Sc4BiTe3 (Pmm2); DFT-PBEsol; density of states within about 0.4 eV of the Fermi level 0.658 states/eV per atom
Zr4GaSnC2 (P-6m2), (11-20) surface, 5.0 Å film; hybrid DFT (HSE06); work function 3.30 eV
Y₆GeTe₃Se₂ (C2/m); HSE12s; density of states within about 0.4 eV of the Fermi level 0.360 states/eV per atom
(100)-oriented NiNb₈ surface (I4/mmm), 4.8 Å film; r2SCAN+rVV10 (remark: doubtful); density of states within about 0.2 eV of the Fermi level 1.203 states/eV per atom
(001)-oriented GaAgCa₂N surface (P2₁/m), 22.1 Å film; hybrid DFT (HSE06) (remark: doubtful: it includes the strain energy of another functional's geometry); surface energy 0.54 J/m²
(100)-oriented ScGeO surface (P4/nmm), 7.4 Å film; hybrid DFT (HSE06); work function 3.95 eV
(110)-oriented ZrScP₂ surface (P4/mmm), 5.2 Å film; HSE12s (remark: doubtful); work function 3.67 eV
C54 Al₂Ru, Mn at the Ru position, 12.5% Mn; PBEsol+DMFT; largest lasting moment of a d shell in the paramagnet 1.231 μB; largest instantaneous moment of a d shell 2.181 μB
hexagonal WSi₂ (P6₂22), Re at the Si position, 1 in 18; rVV10; theoretical gap between filled and empty levels 0.000 eV
Y₃Si (Pnma); hybrid DFT (HSE06); theoretical band gap 0.00 eV
MgGeNb₂O₈ (Cm), Sn at the Nb position (site 2 of 2), 1 in 8; r2SCAN+D3(BJ)-ATM; theoretical widest gap near the Fermi level 2.652 eV; theoretical gap between filled and empty levels 0.963 eV
rutile-type RuO₂, Si at the O position, 1 in 16; DFT-PBEsol; density of states within about 0.4 eV of the Fermi level 0.658 states/eV per atom
PdIrCs₂O₆ (P3̄m1), neutral Cs self-interstitial, 30-atom cell; DFT (r2SCAN) (remark: not the ground state); net spin moment of the cell 8 μB; largest spin moment on one atom 1.216 μB
Ga₃InSe₂S₂ (P3̄m1), Al at the Ga position (next to 1 Ga and 3 Se), 1 in 18; HSE06+D3(BJ); substitution energy -0.26 eV
TlK₂Br₃ (Immm); LAK (remark: doubtful); mean electron effective mass 0.57 electron masses
(110)-oriented TiScO surface (P4/nmm), 8.9 Å film; hybrid DFT (HSE06) (remark: doubtful: it includes the strain energy of another functional's geometry); surface energy 1.40 J/m²
ZnSr₂TeO₆ (C2/m), In at the Zn position, 1 in 4; AM05 (remark: doubtful: it includes the strain energy of another functional's geometry); substitution energy 0.33 eV
AgNiCo₃Nb (R3m); DFT (LDA); formation energy -0.08 eV per atom
Sn₄ZnPd₃La₂ (C222), Al at the Sn position (site 1 of 3), 1 in 12; DFT-PBEsol; lattice constant a 6.351 Å; lattice constant b 6.353 Å; lattice constant c 10.87 Å; mean distance from the doped site to its 4 nearest neighbours 2.544 Å; change in volume per atom -1.143 %
(101)-oriented Co₄Fe surface (I4/m), 7.6 Å film; DFT-PBEsol; theoretical band gap 0.00 eV
CaCu6Sb4 (P3), neutral Sb vacancy (9-fold site), 33-atom cell, from the pure elements; PET-OMat-S (machine-learned potential); formation energy 1.17 eV
Bi3AsSe3 (P21/m), (010) surface, 8.4 Å film; hybrid DFT (HSE06); surface energy 0.24 J/m²
(112̄0)-oriented AlCdSbSe surface (R3m), 10.8 Å film; r2SCAN+D4; electron affinity 3.81 eV
Cd4Hg3Te7 (R3m); hybrid DFT (HSE06); lattice constant a 8.041 Å; lattice constant b 4.642 Å; lattice constant c 26.64 Å
(100)-oriented SrTeO₄ surface (Pbcn), 8.4 Å film; r2SCAN+D3(BJ)-ATM; electron affinity 4.68 eV
Cu₂ScYO₄ (P3̄m1); DFT (r2SCAN) (remark: doubtful); hole mass (harmonic mean over directions) 4.672 m_e
Ni₅Co₄ (I4/mmm); DFT-PBEsol; bulk modulus 237 GPa
Zn₄Au₈FeMn₃ (Pm3̄m); MACE-MPA-0 (machine-learned potential); shear modulus (Hill average) 21.55 GPa; Young's modulus (Hill average) 61.08 GPa; highest zone-centre vibration of the computed cell 179.1 cm⁻¹; energy of mixing from MnAu2Zn and FeAu2Zn in the Fm-3m structure -8.702 meV/atom; Poisson's ratio (Hill average) 0.417
2H-NbSe₂, Ru at the Nb position, 1 in 8; HSE06+D3(BJ) (remark: doubtful: it includes the strain energy of another functional's geometry); substitution energy -0.09 eV
BiCsSSe (R3m); hybrid DFT (HSE06); mean electron effective mass 0.22 electron masses
RbK2OCl (P4/mbm); optB88-vdW; bulk modulus 23 GPa
Ge₃C₄ (Cm), Si at the Ge position (site 4 of 6), 1 in 18; DFT-PBEsol; density of states within about 0.4 eV of the Fermi level 0.172 states/eV per atom